With GGA-PBE, we obtain for Ga4AlP5 (space group R3m) (remark: doubtful) an electron effective mass m* of 0.38 m_e.
With GGA-PBE, we obtain for HfZrO4 (space group Pc) (+0.5% biaxial strain in the (100) plane) (remark: doubtful) an electron effective mass m* of 2.39 m_e.
With DFT-LDA, we obtain for Mg3Y2As4 (space group P-43m) an electron effective mass m* of 0.40 m_e.
With SCAN, we obtain for KAs4O6I (space group P6/mmm) (+1.5% biaxial strain in the (0001) plane, other dimensions held) an electron effective mass m* of 0.36 m_e.
With GGA-PBE, we obtain for W2TeO9 (space group Cmmm) (remark: doubtful) an electron effective mass m* of 0.26 m_e.
With rSCAN, we obtain for LaYAl2O6 (space group Fm-3m) an electron effective mass m* of 0.51 m_e.
With DFT-LDA, we obtain for Cs2PbSnBr6 (space group Fm-3m) (+0.8% uniaxial strain along [001]) (remark: doubtful: the result may have an error that comes from the set-up or the analysis) an electron effective mass m* of 0.12 m_e.
With GGA-PBE, we obtain for Mg3CdZn2Se6 (space group P3m1) (on the lattice of Mg3CdZn2S6) an electron effective mass m* of 0.15 m_e.
Calculations on scandium aluminate (ScAlO3) (space group R32) with GGA-PBEsol yield an electron effective mass m* of 1.80 m_e.
Calculations on Na3V6N11 (space group P4bm) ([100] axis strained uniaxially by -2%) with GGA-PBEsol yield an electron effective mass m* of 1.53 m_e.
Calculations on ordered Ge0.5Si2.5N4 (space group Pm) with rev-vdW-DF2 yield an electron effective mass m* of 0.51 m_e.
With r²SCAN, we obtain for In4YSc3N8 (space group P3m1) an electron effective mass m* of 0.22 m_e.
Calculations on Sr2BiNbO6 (space group Pmm2) (in the Ba2BiNbO6 lattice) with GGA-PBEsol (remark: doubtful) yield an electron effective mass m* of 2.10 m_e.
Calculations on ScIn2GaO6 (space group R3) with DFT-LDA yield an electron effective mass m* of 0.26 m_e.
Calculations on HfZrSnS6 (space group P3m1) with PBE+D3(BJ) yield an electron effective mass m* of 0.54 m_e.
Calculations on ordered Mg0.5Zn0.5O (space group R3m) with r²SCAN yield an electron effective mass m* of 0.28 m_e.